First-principles data

hexagonal Ge3Y5 in P63/mcm, hexagonal, Hf_Y (8-fold site), sublattice concentration 1/20 by HSE06 → electronic density of states near the Fermi level (within about 0.4 eV) 0.442 states/eV per atom
rhombohedral Ga3HfZn3 in R-3m, rhombohedral by PBEsol → electronic density of states near the Fermi level (within about 0.4 eV) 0.289 states/eV per atom, Hill shear modulus 50.79 GPa, Young's modulus E in the Hill approximation 127.9 GPa, C11 188.4 GPa, C12 57.12 GPa, C13 39.49 GPa
Nb13Au3 in Pmmm by SOGGA → electronic density of states near the Fermi level (within about 0.4 eV) 1.062 states/eV per atom
Heusler NbCo2Al in Fm-3m, neutral Nb-on-Co antisite, 32-atom cell by HSE06 → electronic density of states near the Fermi level (within about 0.4 eV) 0.214 states/eV per atom, total spin moment ms of the cell 12 μB, maximum local spin moment 1.430 μB
orthorhombic C3OZr4 in Cmmm, orthorhombic, H_i⁰, calculated in a cell of 32 atoms by HISS → electronic density of states near the Fermi level (within about 0.4 eV) 0.188 states/eV per atom
CrMnIrSi in F-43m by PBEsol (remark: doubtful) → electronic density of states near the Fermi level (within about 0.4 eV) 0.374 states/eV per atom, near-EF spin polarization 73.48 %, maximum local spin moment 2.810 μB
tetragonal Bi2IO4Pr in P4/mmm, tetragonal, Bi_I⁰, calculated in a cell of 32 atoms by PBEsol+SOC → electronic density of states near the Fermi level (within about 0.4 eV) 0.795 states/eV per atom, total spin moment ms of the cell 6.334 μB, maximum local spin moment 1.593 μB, maximum on-site orbital magnetic moment (absolute value) 1.393 μB
orthorhombic BiLa3Sb3Y in Amm2, orthorhombic by PBEsol → electronic density of states near the Fermi level (within about 0.4 eV) 0.201 states/eV per atom, energy relative to the composition-weighted average of La3YSb4 and La3YBi4 in their Cmmm forms -0.033 meV per atom